Calculated properties

Hf2Nb2CN2 in C2, B substituting for C, 1 in 5 by r2SCAN -> density of electronic states g(E) within roughly 0.4 eV on either side of the Fermi level 0.417 states/eV per atom
Au4Ga3Sb3 in P3m1 by HISS -> density of electronic states g(E) within roughly 0.4 eV on either side of the Fermi level 0.277 states/eV per atom
Na in Im-3m, neutral C interstitial, 32-atom cell by HSE06 (remark: doubtful) -> density of electronic states g(E) within roughly 0.4 eV on either side of the Fermi level 0.469 states/eV per atom
intermetallic Ti2MoBi in P4/mmm, #123 by PBEsol -> density of electronic states g(E) within roughly 0.4 eV on either side of the Fermi level 0.765 states/eV per atom